crystal & space group & system & method & coherence fraction κ_C/κ_L at 300 K (MLIP, BTE) [%] & fraction of the scattering of heat-carrying phonons arising from four-phonon (4ph) processes at 300 K in a Boltzmann transport calculation with a machine learning interatomic potential (MLIP) [%] & MLIP-BTE mean free path Λ_50 at 50% thermal conductivity accumulation at 300 K [nm] & lattice thermal conductivity along the a axis at 300 K from the Boltzmann transport equation with a machine learning interatomic potential [W/mK] & κ_ph,b (300 K, MLIP + BTE) [W/mK] & c-axis lattice thermal conductivity at 300 K from the Boltzmann transport equation with a machine-learned potential [W/mK] \\
\hline
C2MoZr & P6_3/mmc & temperature: 300 & Boltzmann equation in PET-MAD, on a structure that the potential relaxed and DFT didn't & 1.00 & 16.0 & 36.8 & 21.20 & 21.20 & 15.96 \\
MgRuSe4 & P2_1/c & temperature: 300 & Boltzmann equation in PET-MAD, on a structure that the potential relaxed and DFT didn't & 2.06 & 4.9 & 36.5 & 6.32 & 7.49 & 7.42 \\